Simulation summary

BaFSe2Sn (P4/nmm); HSE; calculated band gap with SOC: 0.00 eV
Ca2GaO6Pt (P2_1/c); HSE; calculated band gap with SOC: 0.00 eV
Ga4La2Pt3Rh (P-4m2); r²SCAN; calculated band gap with SOC: 0.00 eV
Au2GaIn (P2_1/m); r²SCAN; calculated band gap with SOC: 0.00 eV
Ca4Ag3Au (Pmm2); r²SCAN; calculated band gap with SOC: 0.00 eV
InNiTe3Zr (P2_1/m); HSE; calculated band gap with SOC: 0.00 eV
LuNi4Sn (F-43m); r²SCAN; calculated band gap with SOC: 0.00 eV
Ba4BiBr3 (Cmmm); HSE; calculated band gap with SOC: 0.00 eV
Cu4IrZr5 (P4/mmm); r²SCAN; calculated band gap with SOC: 0.00 eV
AcAu2Pd3 (P6/mmm); r²SCAN; calculated band gap with SOC: 0.00 eV
TlCrOsO6 (P312); r²SCAN; calculated band gap with SOC: 0.00 eV
TbPt2Sn (P63/mmc); r²SCAN (remark: 4f levels left out); calculated band gap with SOC: 0.00 eV
Bi2Th (P4/nmm); r2SCAN+rVV10; calculated band gap with SOC: 0.00 eV
HfRu4Sn3 (I4/mmm); HSE; calculated band gap with SOC: 0.00 eV
Ag2Au8Sn (C2/m); r²SCAN; calculated band gap with SOC: 0.00 eV
Sb2Ta3Ti3 (R32); r²SCAN; calculated band gap with SOC: 0.00 eV
Ac2Rh (R-3m); r2SCAN+rVV10; calculated band gap with SOC: 0.00 eV
AsSbY2 (R-3m); HSE; calculated band gap with SOC: 0.00 eV
Ni9Sn2Zr (P4/mmm); r²SCAN; calculated band gap with SOC: 0.00 eV
HfTaN (P4/nmm); HSE; calculated band gap with SOC: 0.00 eV
AlNb6Ta (Pm-3); r²SCAN; calculated band gap with SOC: 0.00 eV
As2Ni6Sb4Sr3 (Immm); r²SCAN; calculated band gap with SOC: 0.00 eV
Ag2GeTe3 (Imm2); HSE; calculated band gap with SOC: 0.00 eV; vs measured: Ag2GeTe3 (phase not stated): band gap = 0.25 eV (electrical)
Ca3NiSn3 (C2/m); r²SCAN; calculated band gap with SOC: 0.00 eV